DFT results

LiYSi2O6 (C2/c) by TASK => computed offset of the lowest direct gap above the band gap from the TASK meta-GGA 0.02 eV
Li2BeF4 (Fd-3m) by TASK => computed offset of the lowest direct gap above the band gap from the TASK meta-GGA 0.02 eV
CaB$_2$O$_4$ (#5) by TASK => computed offset of the lowest direct gap above the band gap from the TASK meta-GGA 0.06 eV
Li3AgO2 (Iba2) by TASK => computed offset of the lowest direct gap above the band gap from the TASK meta-GGA 0.27 eV
rock-salt YN (Fm-3m) by TASK => computed offset of the lowest direct gap above the band gap from the TASK meta-GGA 0.42 eV
CdCN$_2$ (#166) by TASK => computed offset of the lowest direct gap above the band gap from the TASK meta-GGA 0.64 eV
Na2SnCl4 (Imma) by TASK => computed offset of the lowest direct gap above the band gap from the TASK meta-GGA 0.17 eV
Li$_2$B$_2$S$_5$ (#42) by TASK => computed offset of the lowest direct gap above the band gap from the TASK meta-GGA 0.25 eV